Task: estimate the MACE-MPA-0 (machine-learned potential) result for neutral interstitial C (C$_\text{i}$) in Hf$_2$Ta$_2$C$_3$ (P$\bar{1}$) (supercell size: 35 atoms, reference: pure elements).
Answer: formation enthalpy -1.26 eV

Task: estimate the r2SCAN-L result for a neutral missing Fe atom (v$_\text{Fe}$) in MgFePO$_5$ (P1) (supercell size: 32 atoms, reference: pure elements) (remark: doubtful: it includes the strain energy of another functional's geometry).
Answer: formation enthalpy 4.12 eV

Task: estimate the PET-MAD-S 1.6 (machine-learned potential) result for neutral antisite Se on the Te sublattice (Se$_\text{Te}$) (site 1 of 2) in La$_8$Bi$_3$Te$_4$Se (R$\bar{3}$m) (supercell size: 32 atoms, reference: pure elements).
Answer: formation enthalpy -0.34 eV

Task: estimate the r2SCAN+D3(BJ)+SOC result for neutral antisite Y on the Ir sublattice (Y$_\text{Ir}$) in SrYIr$_4$ (F$\bar{4}$3m) (supercell size: 24 atoms, reference: pure elements).
Answer: formation enthalpy 1.39 eV

Task: estimate the GGA-PBEsol result for a neutral missing O atom (v$_\text{O}$) (next to 2 Fe and 1 Sc) in ScBiFe$_2$O$_6$ (Amm2) (supercell size: 30 atoms, reference: pure elements) (remark: not the ground state).
Answer: formation enthalpy 3.73 eV

Q: What does GGA-PBEsol give for a neutral missing Fe atom (v$_\text{Fe}$) (site 1 of 3) in Fe$_5$Pt$_6$Ni (Cmmm) (supercell size: 36 atoms, reference: pure elements)?
A: The formation enthalpy is 1.86 eV.

Task: estimate the SG4 result for neutral antisite Pd on the Te sublattice (Pd$_\text{Te}$) in Pd$_7$Te (Fm$\bar{3}$m) (tellurium-rich, 32 atoms/cell).
Answer: formation enthalpy 1.20 eV

Task: estimate the r2SCAN+D3(BJ)-ATM result for a neutral Zn vacancy (site 2 of 3) in Zn7Al (P-6m2) (48-atom cell, Zn-rich).
Answer: formation enthalpy 0.43 eV

Task: estimate the HSE result for a neutral missing Ir atom (v$_\text{Ir}$) (next to 12 Ir) in Ir$_2$Rh (P4/mmm) (iridium-rich, 54 atoms/cell) (remark: doubtful: it includes the strain energy of another functional's geometry).
Answer: formation enthalpy 2.37 eV

Task: estimate the optB88-vdW result for a neutral missing Ag atom (v$_\text{Ag}$) in ScZrIrAg (F$\bar{4}$3m) (supercell size: 32 atoms, reference: pure elements) (remark: doubtful: it includes the strain energy of another functional's geometry).
Answer: formation enthalpy 0.14 eV

Task: estimate the HSE result for a neutral missing B atom (v$_\text{B}$) (8-fold site) in Ti$_3$AlB$_4$ (Pmmm) (supercell size: 32 atoms, reference: pure elements) (remark: doubtful: it includes the strain energy of another functional's geometry).
Answer: formation enthalpy 3.07 eV

Task: estimate the GGA-PBEsol result for a neutral Y-on-Zn antisite in Y8IrZn2 (P-1) (33-atom cell, from the pure elements).
Answer: formation enthalpy 1.60 eV

Q: What does PET-OMat-S (machine-learned potential) give for a neutral missing Ti atom (v$_\text{Ti}$) in Mg$_2$ZrTiN$_4$ (P2/m) (supercell size: 48 atoms, reference: pure elements)?
A: The formation enthalpy is 9.86 eV.

Task: estimate the GGA-PBEsol result for a neutral missing F atom (v$_\text{F}$) in LiTl$_2$GaF$_6$ (P$\bar{3}$m1) (supercell size: 30 atoms, reference: pure elements).
Answer: formation enthalpy 5.15 eV

Task: estimate the SevenNet-l3i5+D3(BJ) (machine-learned potential) result for a neutral missing S atom (v$_\text{S}$) (site 1 of 2) in Sb$_6$S$_2$Se$_4$Te$_3$ (P1) (supercell size: 30 atoms, reference: pure elements) (remark: doubtful: it relaxed to a cell whose proportions differ from the given one's by over 8%).
Answer: formation enthalpy 1.45 eV

Task: estimate the rMS-RPBEl result for a neutral Mo-on-W antisite in a sheet of WMoSeTe3 (36-atom cell, from the pure elements) (remark: doubtful: it includes the strain energy of another functional's geometry).
Answer: formation enthalpy -0.57 eV